1. Ag5BrI4 (I4/mmm): PET-MAD-S 1.6 (machine-learned potential) volume 28 A^3/atom
2. InB$_4$P$_4$Sb (Imm2): PET-OMAD-S (machine-learned potential) Θ$_D$ (elastic) 523.4 K
3. BaInAu$_2$Zn (I$\bar{4}$m2): DFT (r2SCAN) ΔH$_f$ -0.6 eV/atom
4. AlSb$_3$Nb$_4$O$_{16}$ (P1): hybrid DFT (HSE06) (remark: doubtful: the cell isn't fully relaxed) electron effective mass m* 1.21 mₑ